DFT results

We ran HSE06 on r2SCAN geometries on MgZnO2 (Pmc21) with F on 6.25% of the O sites (2.6×10²¹ cm⁻³) (ordered alloy, periodic array of neutral dopants, site beside 2 Mg and 2 Zn, at the undoped r2SCAN lattice, site symmetry m, no spin-orbit coupling) (remark: not checked against measurements; another form is close in energy, and other methods may prefer it) and found that its VBM shift upon doping, with host-core alignment is -0.128 eV, its spectral weight retained by the valence band edge is 86 %, its atom-projected weight of F at the valence band edge E_V is 0.1 %, its host-core-aligned shift of the conduction band minimum (CBM) with doping is -0.470 eV, its Bloch character retained by the conduction band edge is 98 % and its F contribution to the conduction band minimum is 2.1 %.